Computed values

crystal & symmetry & functional & result \\
\hline
Sc4SnN3 & P63/mmc & r2SCAN & density 5.02 g/cm³; energy above competing phases 4 meV/atom; cohesive energy 6.01 eV/atom; states at Fermi level 0.17 per eV per atom \\
TeSe & P1 & rev-vdW-DF2 & density 5.92 g/cm³; energy above competing phases 5 meV/atom \\